Computed values

formula, symmetry, theory, scattering efficiency per unit path length and solid angle of the strongest Raman peak [×10⁻⁹ per cm per sr], spectrally integrated Raman efficiency (all bands) [×10⁻⁹ per cm per sr]
rock-salt scandium monoselenide, Fm-3m, r2SCAN, 0, 0